Calculations on V_O–H complex near the a-La2O3/a-SiO2 interface (0.5 Å into the amorphous La2O3 from interface 1) with r²SCAN (remark: one site in one model; the glass itself may hold the carrier; the passivant doesn't stay bonded at the defect; a nearby site is lower; a lower state of another sort isn't counted; includes a wider rearrangement of the stack; an unsure charge correction; the same calculation in HSE06 missed its lab check) yield a thermodynamic transition level ε(+3/+1) relative to the valence band maximum of amorphous La2O3 of 0.91 eV. Calculations on oxygen vacancy near the a-La2O3/a-HfO2 interface (1.3 Å into the amorphous HfO2 from interface 1, at a site bonded to 3 Hf + 1 La) with HSE06 (remark: one site in one model; the glass itself may hold the carrier; not converged with the cell's size; this method missed its lab check) yield a thermodynamic transition level ε(0/-2) relative to the valence band maximum of amorphous La2O3 of 4.17 eV, a (0/-2) charge transition level below the CBM of amorphous La2O3 of 0.56 eV, a thermodynamic transition level ε(0/-2) relative to the valence band maximum of amorphous HfO2 of 4.85 eV and a (0/-2) charge transition level below the CBM of amorphous HfO2 of 0.71 eV.